Computed values

Calculations on LaN4Sr [No. 5] with HSE06 (remark: doubtful: it includes the strain energy of another functional's geometry) yield a ΔH_f of -0.56 eV/atom.

With vdW-DF-C09, we obtain for LiAgSe [Pmn21] a V/N of 20.1 Å³ per atom.

Calculations on Au3Br6CsK2 [No. 12] with r2SCAN+SOC yield a ΔH_f of -1.10 eV/atom.

Calculations on ordered Ca2PCl0.5I0.5 [No. 166] with PET-OMat-S (machine-learned potential) yield a compression modulus of 33 GPa.

With HSE06, we obtain for HfRh6Ga [P4/mmm] a near-Fermi-level density of states (DOS, window half-width ≈ 0.2 eV) of 0.465 states/eV per atom.

Calculations on IrLiSe2 [No. 166] (-3% (11-20) biaxial strain) with WC yield a strain energy of 12.69 meV per atom and a mean biaxial stress (tension positive) of -3.742 GPa.

Calculations on Ca3GeO [No. 74] (+0.75% (001) biaxial strain) with HSE06 yield a longest O–X distance (X = first-shell neighbor) of 2.386 Å and a strain perpendicular to the (001) plane of -0.323 %.

Calculations on Au [Fm-3m] (+3% biaxial strain in the (111) plane) with r2SCAN+rVV10 yield a near-Fermi-level density of states (DOS, window half-width ≈ 0.2 eV) of 0.271 states/eV per atom, an average electron speed at the Fermi level of 14.27 10⁵ m/s, a direction-averaged Drude plasma frequency of 9.082 eV, a Drude ħω_p (ab-plane component) of 9.013 eV, a c-axis Drude plasma frequency of 9.217 eV and a ρ_0λ averaged over transport directions of 8.588 10⁻¹⁶ Ω m². Experimentally, unstrained Au (Fm-3m) has a plasma energy of 8.6 eV (Drude model) and a plasma energy of 8.7 eV.